compound  space group  system  functional  result
HfSn2GeSi2N8  No. 6  ε_biax = -1.6% in the (001) plane  PET-OMAD-S (machine-learned potential)  volume per atom 13.3 A^3/atom
B1 aluminium nitride  -  external pressure of 3 GPa  vdW-DF-C09  enthalpy referenced to the hexagonal wurtzite (WZ) structure 37.30 meV atom⁻¹